According to vdW-DF-cx, an atomically thin sheet of H3HgP in P2_1/m, no. 11 (1 layer) has an electron affinity of 2.83 eV.
At the r2SCAN+D3(BJ) level, Cd3Hg2Te5 in Imm2, no. 44 shows an electron effective mass of 0.04 electron masses.